Computed values

Formula & Space group & observed & Method & Magnetic moment [μ_B/atom] \\
\hline
LaYRu6Sn4 & P6/mmm & - & DFT-PBEsol & 0.1 \\
trigonal Hf$_3$V$_2$Te$_{10}$ & #164 & - & DFT (LDA) & 0.1 \\
orthorhombic RbPdCoF$_5$ & #74 & - & PBE+U & 0.6 \\
B2 FeCo & #221 & saturation moment per atom = 2.35 μB (CuZn type, 0 K, ordered state) & LAK & 2.4 \\